Within mBJ, monoclinic barium zirconium titanium oxide BaZrTi2O7 (C2, No. 5) is found to have a theoretical band gap of 4.6 eV.